Calculations on Ba2SrTi3O9 [Amm2] (-3% biaxial strain in the (010) plane) with DFT (PBEsol) yield a longest Ba bond length in the first coordination shell of 2.898 Å and a strain along the (010) plane normal of 1.647 %. Calculations on BaPdS2 [Cmcm] (-1% biaxial strain in the (001) plane) with hybrid DFT (HSE06) yield a longest Ba bond length in the first coordination shell of 3.433 Å and a strain along the (001) plane normal of 0.607 %. With DFT (r2SCAN), we obtain for Ba2IrPtIn4 [Amm2] (+1% uniaxial strain along [010]) a longest Ba bond length in the first coordination shell of 3.761 Å and a mean transverse normal strain of -0.435 %. Calculations on BaAg2SiO3Se [Cmm2] (+1% biaxial strain in the (100) plane) with hybrid DFT (HSE06) yield a longest Ba bond length in the first coordination shell of 2.850 Å and a strain along the (100) plane normal of -0.816 %. With DFT (r2SCAN), we obtain for BaTl₂O₄ [No. 63] (uniaxial strain ε = +1.5% along [001]) a longest Ba bond length in the first coordination shell of 3.031 Å and a mean transverse normal strain of -0.597 %. With DFT (r2SCAN), we obtain for Ba₂HgSbBi [No. 36] (-0.75% equibiaxial strain in (001)) a longest Ba bond length in the first coordination shell of 3.573 Å and a strain along the (001) plane normal of 1.015 %. Calculations on orthorhombic BaSi₂ with DFT (r2SCAN) yield a longest Ba bond length in the first coordination shell of 3.882 Å. Calculations on BaTi₂O₅ [No. 62] (uniaxial strain ε = +0.8% along [010]) with DFT (r2SCAN) yield a longest Ba bond length in the first coordination shell of 3.087 Å and a mean transverse normal strain of -0.330 %.